Computed values

r2SCAN+rVV10 run on Si28B24N54C8H10 model of amorphous SiBCN with 8 at.% hydrogen, reaction B-C + HF → B-F + H-C of one molecule with one B-C bond, at one 1.61 Å bond picked as typical, with the attacked B bonded to 2 N and 1 C, and the leaving C to 1 B and 3 Si at angles of 102°, 110° and 132° to the bond, before the molecule comes (remark: the glass is a bond-switching model) finished: net atomic charge on the attacked B (Bader) = 2.17 e, net atomic charge of the leaving C from Bader analysis = -2.74 e
r2SCAN+rVV10 run on borophosphosilicate glass with three B and two P to 14 Si (modelled as Si28B6P4O75), reaction B-O + HCl → B-Cl + H-O of one molecule with one B-O bond, at one 1.37 Å bond picked for a low transition state, with the attacked B bonded to 3 O, and the leaving O to 1 B and 1 Si at an angle of 127° to the bond, with the molecule beside it, before it reacts (remark: the glass is a bond-switching model) finished: net atomic charge on the attacked B (Bader) = 2.43 e, net atomic charge of the leaving O from Bader analysis = -1.62 e, net Bader charge on the reacting molecule's Cl = -0.37 e, net Bader charge on the transferring H = 0.36 e
r2SCAN+rVV10 run on trigonally bonded (sp²) a-BN, reaction B-N + NH3 → B-NH2 + H-N of one molecule with one B-N bond, adsorbate-free starting structure, one typical 1.5 Å bond, first shell of the target B: 3 N, of the leaving N: 3 B at 114° and 115° to the bond (remark: the glass is a bond-switching model) finished: net atomic charge on the attacked B (Bader) = 2.27 e, net atomic charge of the leaving N from Bader analysis = -2.27 e